Computed values

When the decomposition of adsorbed Mo((CH₃)₃CN)2 to adsorbed Mo((CH₃)₃CN) and adsorbed (CH₃)₃CN on the (110) surface of molybdenum is calculated with optB88-vdW//rev-vdW-DF2 (remark: the same calculation in rev-vdW-DF2 missed its lab check; a ligand is bound by another atom than usual; the saddle is mainly another motion than the bond's breaking), the activation energy from the adsorbed reactant is 0.45 eV.

When the reaction (CH3)2NNH2* → CH3N(CH2)NH2* + H* on Ir(111) precovered with 11.6 F per nm² (1.03 nm² cell) is calculated with RPBE//rev-vdW-DF2, the activation energy from the adsorbed reactant is 0.50 eV and the transition-state destabilization relative to the clean surface, both energies referenced to the gas (positive = less stable) is -1.82 eV.

When Al(CH₃)₃Cl* dissociation to Al(CH₃)₃* + Cl* at the (111) surface of rhodium is calculated with rev-vdW-DF2 (remark: this method missed its lab check; a pose with a barely broken bond is lower; an earlier saddle may be higher; the saddle is mainly another motion than the bond's breaking; further bonds break past the saddle), the activation energy from the adsorbed reactant is 0.37 eV.

We ran rev-vdW-DF2 on the reaction Ni(Cp)* → Ni(cyclo[CCHCHCHCH])* + H* on Ni(111) (remark: this method missed its lab check; the barrier may be too low, as DFT didn't follow the whole path) and found that its activation energy from the adsorbed reactant is 0.58 eV.

When Al(CH₃)* → Al* + CH₃* on the Al/Ir-terminated IrAl(110) surface is calculated with optB88-vdW//rev-vdW-DF2 (remark: the same calculation in rev-vdW-DF2 missed its lab check; the barrier may be too low, as DFT didn't follow the whole path), the activation energy from the adsorbed reactant is 1.64 eV.

We ran rev-vdW-DF2 on the reaction Al(N(CH3)2)Cl2* → AlCl2* + N(CH3)2* on Al/Ni-terminated NiAl(110) (remark: this method missed its lab check) and found that its activation energy from the adsorbed reactant is 0.95 eV and its transition-state energy relative to the gas-phase reactant is -1.22 eV.

We ran r²SCAN+rVV10//rev-vdW-DF2 on the reaction TiH(NH2)F* → TiHF* + NH2* on N/Ti-terminated TiN(100) (remark: the same calculation in rev-vdW-DF2 missed its lab check) and found that its activation energy from the adsorbed reactant is 1.60 eV.

We ran rev-vdW-DF2 on RhF₅_ad → RhF₄_ad + F_ad on RhSi(011) (MnP-type, Si-terminated, axes b < a < c) (remark: this method missed its lab check; the saddle is mainly another motion than the bond's breaking; further bonds break past the saddle) and found that its activation energy from the adsorbed reactant is 0.07 eV.

When SiFI3(ads) → SiFI2(ads) + I(ads) on Si-terminated CoSi2(111) is calculated with optB88-vdW//rev-vdW-DF2 (remark: the same calculation in rev-vdW-DF2 missed its lab check), the activation energy from the adsorbed reactant is 0.64 eV and the transition-state energy relative to the gas-phase reactant is -0.16 eV.

We ran r²SCAN+rVV10//rev-vdW-DF2 on the elementary step CH₂CH* + * → CH₂* + CH* on Cu(111) (remark: the same calculation in rev-vdW-DF2 missed its lab check) and found that its activation energy from the adsorbed reactant is 1.58 eV.

When CH₃CC_ads → CH₂CC_ads + H_ads on aluminum-terminated RuAl(100) is calculated with rev-vdW-DF2 (remark: this method missed its lab check), the activation energy from the adsorbed reactant is 1.52 eV.

When the reaction Al(C2H5)(Cp)* → Al(Cp)* + C2H5* on Al/Rh-terminated RhAl(110) is calculated with rev-vdW-DF2 (remark: this method missed its lab check), the activation energy from the adsorbed reactant is 1.10 eV.